formula; space group; system; functional; remark; result
atomic F on the Cu(100) surface; -; the most weakly bound atom of an adsorbed layer of 5.1 F atoms/nm² (3 per cell), with the others left on the surface, most stable site; rev-vdW-DF2; -; "height of F above the clean surface's top atoms 1.52 Å; distance from F to the nearest Cu 1.96 Å; distance from F to the nearest other F of the layer 3.82 Å; Bader charge of F -0.67 e"
bare Ta(110); -; "surface Ta atom (bonded to H and 10 Ta, and to Si and I of the adsorbate; 0.2 Å above the adsorbate-free surface's top heavy atom) beside reacted SiH2I2 (split into SiH (on Ta), H (on Ta) and 2 × I (on Ta)), coverage 0.81 per nm²"; RPBE ΔSCF on r²SCAN+rVV10 geometries; "its lab check passed, but had no case like this; other products may be lower"; "core-level Ta 4f7/2 binding energy (from the Fermi level, calibrated to one measured line) 22.32 eV; core-level Ta 4f7/2 binding-energy shift (relative to the substrate's own line) 0.75 eV"
reaction NiCp(NO)* → Ni(NO)* + (Cp)* on Ni-terminated δ-Ni2Si(100) (axes b < a < c) precovered with 4.8 I per nm²; -; 1.05 nm² surface supercell; RPBE//rev-vdW-DF2; "the saddle has no imaginary mode on a rigid slab; the reactant is unbound in this method, so this means little"; activation barrier from the adsorbed reactant 0.97 eV
Ge-Ge bond oxidation by HO2⁻ in water (Ge cluster model Ge(OH)2F-GeH3); -; explicit solvation by 3 extra waters, 1 molar etchant, oxidation in more than one elementary step; r²SCAN-D4/SMD//B3LYP-D4; "this method missed its lab check; ωB97M-V's barriers for Ge and SiGe are far above those from measured etch rates"; "Gibbs energy barrier at 25 °C (largest rise from the reactants or any minimum reached first) 30.7 kJ/mol; log10 of the Eyring rate per bond in s⁻¹ (25 °C, 1 mol/L of etchant) 7.4"
elementary step CH3CHC* → CH2CHC* + H* at the Si/Ti-terminated (0001) surface of Ti5Si3; -; -; r²SCAN+rVV10//rev-vdW-DF2; "not checked against measurements; run without spin, with rev-vdW-DF2's change with spin added; the program warned about an electronic state"; reaction energy (each species adsorbed separately) -1.05 eV
bare monoclinic ZrO2(-111); -; ordered monolayer of the phosphonic acid C12H24F3O3P (R-PO(OH)2 → RPO3H* + H*, R = 12,12,12-trifluorododecyl, H* on a surface anion); optB88-vdW on rev-vdW-DF2 geometries; "this kind of calculation missed its lab check; at one density or more, a proton has passed between the heads, so the equation gives their average form; at one density or more, protons moved, so the layer isn't quite the equation's product"; packing density with the lowest energy per molecule (out of 2.25 and 4.51) 2.25 molecules/nm²
hydroxylated (0001) surface of α-Al2O3 with a bridging OH density of 15.3 nm⁻²; -; "C atom (in a molecule with no bond to the surface; bonded to 2 C and S) of intact adsorbed PhSH, adsorption density 0.73 nm⁻²"; r²SCAN ΔSCF on r²SCAN+rVV10 geometries; not checked against measurements; "core-level C 1s binding-energy shift (relative to C bonded to 2 C and S in gaseous PhSH) -1.10 eV; initial-state part of the C 1s shift (relative to C bonded to 2 C and S in gaseous PhSH) -0.27 eV; final-state (screening) part of the C 1s shift (relative to C bonded to 2 C and S in gaseous PhSH) -0.83 eV"
insertion Pt(CH3)2(CO)2(g) + SiF2(g) → Pt(SiF2CH3)(CH3)(CO)2(g); -; -; CCSD(T)//ωB97X-D3(BJ); the same calculation in ωB97M-V missed its lab check on transition metals' reaction enthalpies; reaction enthalpy at 298 K -236.2 kJ/mol
hydrogenated a-Si containing 10 atomic percent hydrogen (represented by H12Si108); -; reaction Si-H + HCl → Si-Cl + H2 of one molecule with one Si-H bond, lowest located in a site search for this bond type; PBE0-D3(BJ) on r²SCAN+rVV10 geometries; "the same calculation in r2SCAN+rVV10 missed its lab check on reaction energies; a learned potential made the glass; some cells of the glass have a lower form"; reaction energy (from the free gas and the empty glass, with the by-product removed to the gas, negative if favourable) -0.90 eV
parallel-oriented MoS2 bilayer during a lateral shift of its top layer from AbA BcB to AbA CaC stacking; -; under -2% biaxial strain, stacking listed bottom to top, anions in uppercase; rev-vdW-DF2; "not checked against measurements; this method probably binds layers somewhat too strongly"; "interlayer binding energy 22.76 meV/Å²; sliding barrier 14.89 meV per unit cell; sliding barrier per area 1.789 meV/Å²"
HfZrO4; P21; Pt on Zr's site, an ordered alloy; r²SCAN with HSE06 band edges; "spin-orbit coupling matters here, and is left out; less sure for a partly filled d or f shell; the host's gap may be too narrow"; "transition level above valence band (+1/0) 1.16 eV; transition level below conduction band (+1/0) 4.55 eV; transition level above valence band (0/-1) 2.82 eV; transition level below conduction band (0/-1) 2.88 eV; transition level above valence band (-1/-2) 3.07 eV; transition level below conduction band (-1/-2) 2.63 eV"
heavily silicon-doped AlN (P63mc, 2.78% of the aluminum replaced, 1.3×10²¹ dopant atoms/cm³); -; periodic array of neutral dopants, undoped r2SCAN lattice, site symmetry m, no SOC; r2SCAN; "not checked against measurements; another form is close in energy, and other methods may prefer it"; "computed mean energy of the majority-spin impurity band in the gap (above the valence band edge) 4.24 eV; computed bottom of the majority-spin impurity band in the gap (above the valence band edge) 4.05 eV; computed top of the majority-spin impurity band in the gap (above the valence band edge) 4.33 eV; filling of the majority-spin impurity band in the gap 100 %; share on Si of the majority-spin impurity band in the gap 20 %; share on Si's neighbors of the majority-spin impurity band in the gap 30 %"
the aqueous cleavage of the Si-O bond of Si(CH3)3-OH (a cluster model of a low-k organosilicate) by water (helped by H3PO4); -; 3 further explicit waters, etchant at 1 mol/L, associative path; LC-ωPBE-D3(BJ)/SMD//B3LYP-D4; this method missed its lab check; "Gibbs energy of the reactant complex relative to the separated reactants (25 °C) 22.6 kJ/mol; Gibbs energy of the first transition state relative to the separated reactants (Si-O forms and H transfer, 25 °C) 78.4 kJ/mol; Gibbs energy of the intermediate relative to the separated reactants (adduct, 25 °C) 78.2 kJ/mol; Gibbs energy of the product complex relative to the separated reactants (25 °C) 9.7 kJ/mol"
antiparallel heterostructure with MgBr2 as the upper layer and SnSe2 as the lower layer, at the midpoint of the AbC AcB to AbC BaC sliding path; -; site letters run upward, cations lowercase and anions uppercase, layers constrained to equal in-plane lattice constants; rev-vdW-DF2; "not checked against measurements; sensitive to the choice of valence shells"; "energy relative to AbC AcB stacking 12.96 meV per unit cell; interlayer spacing between the facing atomic planes 3.332 Å"
amorphous ternary oxide containing gallium and zinc in a mole ratio of 1 to 1; -; O atom (bonded to 3 Zn at 1.90 to 1.92 Å), melt-quench model no. 3, without defects; HSE06 on r²SCAN geometries; "such values missed their lab check; a learned potential made the glass"; quadrupole coupling C_Q of ¹⁷O 5.48 MHz
clean Si(100)-p(2×2) with buckled dimers; -; one impact of a neutral 25 eV Xe atom, arriving at 90° to the surface plane, directed at a point 0.1 Å from the highest silicon atom, line of approach 0.10 Å from top Si and 1.82 Å from Si 1.4 Å down from the top, target at 0 K, as the force on the impinging particle reaches its maximum; r²SCAN molecular dynamics; one trajectory, not a mean; "force on the projectile 12.6 eV/Å; distance from the projectile to the nearest Si atom 2.06 Å; kinetic energy of the projectile 16.07 eV"